Computed values

AgLiB₂O₄ (No. 82) was studied in r²SCAN+rVV10, where its magnetic moment equals 0.00 μB/atom.
copper monoxide (No. 139) was studied in r2SCAN, where its magnetic moment equals 0.00 μB/atom.
Within PBE, HfCs₄Se₄ (No. 114) is found to have a magnetic moment of 0.00 μB/atom.
Within r2SCAN, KAgS (P63/mmc) is found to have a magnetic moment of 0.00 μB/atom.
Hf₄Cs₂O₉ (No. 11) was studied in r²SCANh, where its magnetic moment equals 0.00 μB/atom.
Within r2SCAN, FeTe₃I₂ (No. 63) (remark: the magnetic order is undecided) is found to have a magnetic moment of 0.00 μB/atom.
1H-AlCaSi (No. 187) was studied in PBE, where its magnetic moment equals 0.00 μB/atom.
Within r²SCAN+rVV10, Bi₄Y₂Se₉ (No. 164) is found to have a magnetic moment of 0.00 μB/atom.